| Crystal | Space group | Theory | Average volume per atom [A^3/atom] |
|---|---|---|---|
| RhIrBeB2 | P4/nmm | HSE06 hybrid DFT | 9.7 |